Simulation summary

TiCrIrZn (F-43m), spins up-up-down-down by LDA => computed band gap 0.00 eV
Al5SiS4 (I4/m, no. 87) by HSE06 => computed band gap 0.00 eV
VGa2 (P6_222, no. 180) by HSE06 => computed band gap 0.00 eV
ordered Sn0.5625Si0.4375 (P3m1, no. 156) by HSEsol => computed band gap 0.00 eV
TiMoMn4 (F-43m) by r²SCAN+rVV10 => computed band gap 0.00 eV
La2Sn2O7 (Fd-3m, no. 227), strained +2.25% in shear between [001] and [110] by SCAN => computed band gap 3.52 eV [expt.: unstrained La2Sn2O7 (cubic, Fd-3m): optical gap 3.93 eV (hydrothermal powder, 13 nm crystallites, from absorption edge, UV-vis diffuse reflectance)]
Sn2GeSeTe2 (P3m1, no. 156), (0001) in-plane biaxial strain of -3%, no out-of-plane cell relaxation by HSE06 (remark: doubtful: the gap is so narrow that the bands may be crossed or inverted) => computed band gap 0.10 eV
TaNb3C2N2 (P3m1) by HSE06 => computed band gap 0.00 eV